Simulation summary

Neutral Ir on the Zr site (Ir_Zr) in Zr3IrGa5 intermetallic in P31m (simulation box of 27 atoms) was studied in HSE06, where its density of states within about 0.4 eV of the Fermi level equals 0.319 states/eV per atom.

Within MACE-MPA-0 (machine-learned potential), a (11-20)-oriented Zr4C2TeSe surface in P-6m2 (slab thickness = 5.2 Å) is found to have a surface energy of 1.57 J/m2.

PtCuAl intermetallic in P-3m1 was studied in r2SCAN, where its lattice constant a equals 4.253 Å and its lattice constant c equals 5.218 Å.

SrCaMg4O6 in C2/m was studied in mBEEF, where its electron effective mass equals 0.45 m_e.

Within r2SCAN, neutral Sb on the Zr site (Sb_Zr) (8-fold site) in zirconium antimonide (Zr5Sb3) in P6_3/mcm (Sb-rich environment, 48 atoms per supercell) is found to have a formation energy of 1.43 eV.

Within r²SCAN+SOC, the (010) facet of lanthanum zinc gallium germanide (LaZn2GaGe) in Imm2 (slab thickness = 4.3 Å) is found to have a surface energy of 1.03 J/m2.

Within HSE06, the (10-10) facet of Sc2Ni3Zn intermetallic in P6_3/mmc (slab thickness = 8.6 Å) is found to have a work function of 3.35 eV.

Within PBEsol, copper nickel antimonide (Cu3Ni3Sb2) in Fmmm is found to have a formation energy of -0.05 eV/atom.

Within PBEsol, an Ag atom occupying a Ni lattice site (Ag_Ni) (site 1 of 2) in Pd5Ni3 intermetallic in P4/mmm (dopant: Ag, 16.7%) is found to have a density of states within about 0.4 eV of the Fermi level of 1.417 states/eV per atom, a spin polarisation near the Fermi level of -46.38 %, a net spin moment of the cell of 6.698 μB and a largest spin moment on one atom of 0.850 μB.

Within WC, the (11-20) facet of manganese gold carbide (Mn2AuC) in R-3m (slab thickness = 4.3 Å) is found to have a density of states within about 0.2 eV of the Fermi level of 0.679 states/eV per atom, a spin polarisation near the Fermi level of -6.33 % and a largest spin moment on one atom of 3.101 μB.

Within rVV10, a 2D sheet of HfSeTe in Cm (1-layer-thick film) is found to have a work function of 4.91 eV.

a (010)-oriented Al2Ga3P4Sb surface in Cm (slab thickness = 7.9 Å) was studied in HISS (remark: doubtful: it includes the strain energy of another functional's geometry), where its surface energy equals 0.86 J/m2.

hafnium tin germanide (Hf6Sn2Ge) in P-62m was studied in PBEsol (remark: without LO-TO splitting), where its highest zone-center phonon equals 273 cm-1.

A neutral Os self-interstitial (Os_i) in strontium osmium hydride (Sr2OsH6) in Fm-3m (simulation box of 72 atoms) was studied in LDA (remark: doubtful: the moment doesn't fit the electron count, so bands are partly filled on this k-mesh), where its calculated widest gap near the Fermi level equals 1.047 eV and its calculated gap between filled and empty levels equals 0.000 eV.

The (100) facet of PtPd3Ni4 intermetallic in I4/mmm (slab thickness = 7.5 Å) was studied in r2SCAN, where its magnetic moment equals 0.67 μB/atom.

Sc5SbAs3S in Imm2 was studied in r2SCAN, where its volume equals 21.1 Å³/atom.

The (010) facet of mercury zinc oxide (HgZn2O3) in Fdd2 (slab thickness = 15.3 Å) was studied in r2SCAN, where its electron affinity equals 5.22 eV.

A Pt atom occupying a Ni lattice site (Pt_Ni) in magnesium nickel boride (Mg2Ni3B) in R-3m (1 out of 12) was studied in MS-PBEl (remark: doubtful: it includes the strain energy of another functional's geometry), where its substitution energy equals -0.97 eV.

Within optB86b-vdW, a neutral Mg-on-Y antisite (6-fold site) in MgY2O4 in Imma (28-atom cell) (remark: doubtful: the moment doesn't fit the electron count, so bands are partly filled on this k-mesh) is found to have a net spin moment of the cell of 0.805 μB and a largest spin moment on one atom of 0.080 μB.

A neutral Te vacancy in Ba4BiTeO in Cmcm (28-atom cell, from the pure elements) was studied in HSE06 (remark: doubtful: it includes the strain energy of another functional's geometry), where its formation energy equals 4.42 eV.

A Zn atom occupying a Ga lattice site (Zn_Ga) in barium indium gallium oxide (Ba2InGaO5) in Ima2 (1 out of 4) was studied in WC (remark: doubtful: the moment doesn't fit the electron count, so bands are partly filled on this k-mesh), where its net spin moment of the cell equals 0.778 μB and its largest spin moment on one atom equals 0.148 μB.

A neutral vacant S site (Va_S) (site 4 of 4) in ZrSSe in P3m1 (36-atom cell, μ_i = μ_i(pure element)) was studied in PET-OMat-S+D3(BJ) (machine-learned potential), where its formation energy equals 3.30 eV.

Within LDA, the (11-20) facet of nickel indium tin antimonide (Ni6In2SnSb) in P-6m2 (slab thickness = 4.1 Å) is found to have a calculated band gap of 0.00 eV.

ordered LaP0.8As0.2 in Immm was studied in PBEsol, where its volume equals 27.1 Å³/atom.